DFT results

Q: What does r²SCAN molecular dynamics give for one impact of a neutral 35 eV Ar atom on amorphous SiO2 with 4.1 Si-CH3 per nm² (incident along the normal, aimed at a point 0.1 Å from the middle of the widest gap between the top atoms, on a line that passes 1.83 Å from O 1.7 Å below the top and 1.53 Å from O 2.5 Å below the top, slab at 0 K, depths below the host's highest atom, negative above it) (remark: the total energy wasn't well conserved; one trajectory, not a mean; a learned potential made the glass)?
A: The kinetic energy of the substrate at t = 1 fs is 0.00 eV, the kinetic energy of the substrate at t = 6 fs is 0.00 eV, the kinetic energy of the substrate at t = 11 fs is 0.01 eV, the kinetic energy of the substrate at t = 16 fs is 0.03 eV, the kinetic energy of the substrate at t = 21.1 fs is 0.20 eV and the kinetic energy of the substrate at t = 26.3 fs is 0.97 eV.